HfN₃Y₂ in P-3m1 by DFT (r2SCAN) -> Y 4d projected DOS at the Fermi level (states/eV per Y atom) 0.25, Hf 5d projected DOS at the Fermi level (states/eV per Hf atom) 0.36, N 2p projected DOS at the Fermi level (states/eV per N atom) 0.063
Cr2MnRu in Pmmm by DFT (r2SCAN) -> Cr 3d projected DOS at the Fermi level (states/eV per Cr atom) 0.56, Mn 3d projected DOS at the Fermi level (states/eV per Mn atom) 0.18, Ru 4d projected DOS at the Fermi level (states/eV per Ru atom) 0.92
C₂Nb₃ in P-3m1 by DFT (r2SCAN) -> Nb 4d projected DOS at the Fermi level (states/eV per Nb atom) 0.50, C 2p projected DOS at the Fermi level (states/eV per C atom) 0.080
FeHf₁₀Sb₅ in I422 by DFT (r2SCAN) -> Hf 5d projected DOS at the Fermi level (states/eV per Hf atom) 0.77, Fe 3d projected DOS at the Fermi level (states/eV per Fe atom) 1.08, Sb 5s projected DOS at the Fermi level (states/eV per Sb atom) 0.011, Sb 5p projected DOS at the Fermi level (states/eV per Sb atom) 0.087
La₅NSn₃ in P6₃/mcm by DFT (r2SCAN) -> La 5d projected DOS at the Fermi level (states/eV per La atom) 0.27, La 4f projected DOS at the Fermi level (states/eV per La atom) 0.020, Sn 5s projected DOS at the Fermi level (states/eV per Sn atom) 0.004, Sn 5p projected DOS at the Fermi level (states/eV per Sn atom) 0.20, N 2p projected DOS at the Fermi level (states/eV per N atom) 0.026
La2PtSn4 in Amm2 by DFT (r2SCAN) -> La 5d projected DOS at the Fermi level (states/eV per La atom) 0.48, La 4f projected DOS at the Fermi level (states/eV per La atom) 0.088, Pt 5d projected DOS at the Fermi level (states/eV per Pt atom) 0.22, Sn 5s projected DOS at the Fermi level (states/eV per Sn atom) 0.037, Sn 5p projected DOS at the Fermi level (states/eV per Sn atom) 0.28
In₃ScY₂ in P4/mmm by DFT (r2SCAN) -> Y 4d projected DOS at the Fermi level (states/eV per Y atom) 0.69, Sc 3d projected DOS at the Fermi level (states/eV per Sc atom) 0.88, In 5s projected DOS at the Fermi level (states/eV per In atom) 0.059, In 5p projected DOS at the Fermi level (states/eV per In atom) 0.18
AlScZn in Immm by DFT (r2SCAN) -> Sc 3d projected DOS at the Fermi level (states/eV per Sc atom) 1.13, Zn 3d projected DOS at the Fermi level (states/eV per Zn atom) 0.020, Al 3p projected DOS at the Fermi level (states/eV per Al atom) 0.30
NiMnSe4 in P2/m by r²SCAN+rVV10 -> Ni 3d projected DOS at the Fermi level (states/eV per Ni atom) 0.46, Mn 3d projected DOS at the Fermi level (states/eV per Mn atom) 0.11, Se 4p projected DOS at the Fermi level (states/eV per Se atom) 0.34
Mg2PdGa in P63/mmc by DFT (r2SCAN) -> Pd 4d projected DOS at the Fermi level (states/eV per Pd atom) 0.12, Ga 4s projected DOS at the Fermi level (states/eV per Ga atom) 0.047, Ga 4p projected DOS at the Fermi level (states/eV per Ga atom) 0.60
BaCo6S8 in R-3 by DFT (r2SCAN) -> Ba 5d projected DOS at the Fermi level (states/eV per Ba atom) 0.068, Co 3d projected DOS at the Fermi level (states/eV per Co atom) 0.87, S 3p projected DOS at the Fermi level (states/eV per S atom) 0.23
La2ScPd4Al3 in P-4m2 by DFT (r2SCAN) -> La 5d projected DOS at the Fermi level (states/eV per La atom) 0.96, La 4f projected DOS at the Fermi level (states/eV per La atom) 0.091, Sc 3d projected DOS at the Fermi level (states/eV per Sc atom) 0.83, Pd 4d projected DOS at the Fermi level (states/eV per Pd atom) 0.20, Al 3p projected DOS at the Fermi level (states/eV per Al atom) 0.69
IrZn₆ in Cmmm by DFT (r2SCAN) -> Ir 5d projected DOS at the Fermi level (states/eV per Ir atom) 0.49, Zn 3d projected DOS at the Fermi level (states/eV per Zn atom) 0.008
GeLaZn₁₁ in C2/m by DFT (r2SCAN) -> La 5d projected DOS at the Fermi level (states/eV per La atom) 0.63, La 4f projected DOS at the Fermi level (states/eV per La atom) 0.14, Zn 3d projected DOS at the Fermi level (states/eV per Zn atom) 0.008, Ge 4s projected DOS at the Fermi level (states/eV per Ge atom) 0.058, Ge 4p projected DOS at the Fermi level (states/eV per Ge atom) 0.29
Ra2LuIrO6 in Fm-3m by DFT (r2SCAN) -> Ra 6d projected DOS at the Fermi level (states/eV per Ra atom) 0.047, Lu 5d projected DOS at the Fermi level (states/eV per Lu atom) 0.099, Lu 4f projected DOS at the Fermi level (states/eV per Lu atom) 0.017, Ir 5d projected DOS at the Fermi level (states/eV per Ir atom) 1.59, O 2p projected DOS at the Fermi level (states/eV per O atom) 0.18
La2Pt8Si in Amm2 by DFT (r2SCAN) -> La 5d projected DOS at the Fermi level (states/eV per La atom) 0.31, La 4f projected DOS at the Fermi level (states/eV per La atom) 0.045, Pt 5d projected DOS at the Fermi level (states/eV per Pt atom) 0.34, Si 3p projected DOS at the Fermi level (states/eV per Si atom) 0.27
Cu₇La₂Zn₃ in P2/m by DFT (r2SCAN) -> La 5d projected DOS at the Fermi level (states/eV per La atom) 1.48, La 4f projected DOS at the Fermi level (states/eV per La atom) 0.094, Cu 3d projected DOS at the Fermi level (states/eV per Cu atom) 0.13, Zn 3d projected DOS at the Fermi level (states/eV per Zn atom) 0.013
TaPd5 in Cmmm by DFT (r2SCAN) -> Ta 5d projected DOS at the Fermi level (states/eV per Ta atom) 0.79, Pd 4d projected DOS at the Fermi level (states/eV per Pd atom) 0.25
NbVIr2 in P4/mmm by DFT (r2SCAN) -> Nb 4d projected DOS at the Fermi level (states/eV per Nb atom) 0.60, V 3d projected DOS at the Fermi level (states/eV per V atom) 0.75, Ir 5d projected DOS at the Fermi level (states/eV per Ir atom) 0.25
Fe₆PtRh in P4/mmm by DFT (r2SCAN) -> Fe 3d projected DOS at the Fermi level (states/eV per Fe atom) 0.43, Rh 4d projected DOS at the Fermi level (states/eV per Rh atom) 0.23, Pt 5d projected DOS at the Fermi level (states/eV per Pt atom) 0.23
Ga₄In₅Zn in C2/m by DFT (r2SCAN) -> Zn 3d projected DOS at the Fermi level (states/eV per Zn atom) 0.011, In 5s projected DOS at the Fermi level (states/eV per In atom) 0.12, In 5p projected DOS at the Fermi level (states/eV per In atom) 0.28, Ga 4s projected DOS at the Fermi level (states/eV per Ga atom) 0.11, Ga 4p projected DOS at the Fermi level (states/eV per Ga atom) 0.27
Sc3Zn3O in Fd-3m by DFT (r2SCAN) -> Sc 3d projected DOS at the Fermi level (states/eV per Sc atom) 0.99, Zn 3d projected DOS at the Fermi level (states/eV per Zn atom) 0.013, O 2p projected DOS at the Fermi level (states/eV per O atom) 0.014
CaPdZn₁₁ in C2/m by DFT (r2SCAN) -> Ca 3d projected DOS at the Fermi level (states/eV per Ca atom) 0.83, Pd 4d projected DOS at the Fermi level (states/eV per Pd atom) 0.18, Zn 3d projected DOS at the Fermi level (states/eV per Zn atom) 0.008
Ce₃K₄Se₈Tl in R-3m by r²SCAN+rVV10 -> Tl 6s projected DOS at the Fermi level (states/eV per Tl atom) 0.80, Tl 6p projected DOS at the Fermi level (states/eV per Tl atom) 0.014, Ce 5d projected DOS at the Fermi level (states/eV per Ce atom) 0.11, Ce 4f projected DOS at the Fermi level (states/eV per Ce atom) 4.58, Se 4p projected DOS at the Fermi level (states/eV per Se atom) 0.15
Ba4GaO in Pmn21 by DFT (r2SCAN) -> Ba 5d projected DOS at the Fermi level (states/eV per Ba atom) 0.45, Ga 4s projected DOS at the Fermi level (states/eV per Ga atom) 0.020, Ga 4p projected DOS at the Fermi level (states/eV per Ga atom) 1.08, O 2p projected DOS at the Fermi level (states/eV per O atom) 0.027
NbNiV in Amm2 by DFT (r2SCAN) -> Nb 4d projected DOS at the Fermi level (states/eV per Nb atom) 0.94, V 3d projected DOS at the Fermi level (states/eV per V atom) 0.89, Ni 3d projected DOS at the Fermi level (states/eV per Ni atom) 0.64
Ga₂Pd₆Sc in C2/m by DFT (r2SCAN) -> Sc 3d projected DOS at the Fermi level (states/eV per Sc atom) 0.46, Pd 4d projected DOS at the Fermi level (states/eV per Pd atom) 0.24, Ga 4s projected DOS at the Fermi level (states/eV per Ga atom) 0.085, Ga 4p projected DOS at the Fermi level (states/eV per Ga atom) 0.42
CrMn₂Pt₉ in P4/mmm by DFT (r2SCAN) -> Cr 3d projected DOS at the Fermi level (states/eV per Cr atom) 1.78, Mn 3d projected DOS at the Fermi level (states/eV per Mn atom) 0.20, Pt 5d projected DOS at the Fermi level (states/eV per Pt atom) 0.91
Au₅BiMg in P4/mmm by DFT (r2SCAN) -> Au 5d projected DOS at the Fermi level (states/eV per Au atom) 0.080, Bi 6s projected DOS at the Fermi level (states/eV per Bi atom) 0.016, Bi 6p projected DOS at the Fermi level (states/eV per Bi atom) 0.59
ordered BaZnGe₀.₅Si₀.₅ in P4mm by DFT (r2SCAN) -> Ba 5d projected DOS at the Fermi level (states/eV per Ba atom) 0.11, Zn 3d projected DOS at the Fermi level (states/eV per Zn atom) 0.005, Ge 4s projected DOS at the Fermi level (states/eV per Ge atom) 0.005, Ge 4p projected DOS at the Fermi level (states/eV per Ge atom) 0.18, Si 3p projected DOS at the Fermi level (states/eV per Si atom) 0.17
GdZnSn2 in P4/nmm by DFT (r2SCAN) -> Gd 5d projected DOS at the Fermi level (states/eV per Gd atom) 0.53, Gd 4f projected DOS at the Fermi level (states/eV per Gd atom) 0.044, Zn 3d projected DOS at the Fermi level (states/eV per Zn atom) 0.009, Sn 5s projected DOS at the Fermi level (states/eV per Sn atom) 0.034, Sn 5p projected DOS at the Fermi level (states/eV per Sn atom) 0.34
MnNi₉Si₂ in P4/mmm by DFT (r2SCAN) -> Mn 3d projected DOS at the Fermi level (states/eV per Mn atom) 0.22, Ni 3d projected DOS at the Fermi level (states/eV per Ni atom) 0.71, Si 3p projected DOS at the Fermi level (states/eV per Si atom) 0.20